DFT-r2SCAN gives tetragonal AgAu4 (I4/mmm, tetragonal) a density of states within about 0.4 eV of the Fermi level of 0.246 states/eV per atom.
DFT-r2SCAN gives substitutional Ni on the Pd site (Ni_Pd) in monoclinic MgPd2Pt5 (C2/m, monoclinic) (1 in every 8 substituted) a density of states within about 0.4 eV of the Fermi level of 0.965 states/eV per atom.
DFT-r2SCAN gives TiSnS3Se (Imm2) a density of states within about 0.4 eV of the Fermi level of 0.145 states/eV per atom.
r2SCAN+SOC predicts that a neutral Ge-on-Zn antisite (Ge_Zn) in tetragonal Ge2MgSrZn (I-4m2, tetragonal) (supercell size: 25 atoms) has a density of states within about 0.4 eV of the Fermi level of 0.324 states/eV per atom.
DFT-PBEsol gives the neutral Bi vacancy (V_Bi) (6-fold site) in rhombohedral Bi2Rh3S2 (R-3m, rhombohedral) (supercell size: 28 atoms) a density of states within about 0.4 eV of the Fermi level of 0.549 states/eV per atom.
vdW-DF3-opt1 gives monoclinic Ge2Si7Sn3 (Cm, monoclinic) a density of states within about 0.4 eV of the Fermi level of 0.114 states/eV per atom.
DFT-HSE06 gives IrCo4Cu3Al8 (Pmm2) a density of states within about 0.4 eV of the Fermi level of 0.224 states/eV per atom, a spin polarisation near the Fermi level of -2.49 % and a largest spin moment on one atom of 1.352 μB.
GFN1-xTB (tight binding) gives the neutral Ge vacancy (V_Ge) (site 10 of 13) in monoclinic C2Ge13Sn (Cm, monoclinic) (supercell size: 48 atoms) a density of states within about 0.4 eV of the Fermi level of 0.219 states/eV per atom.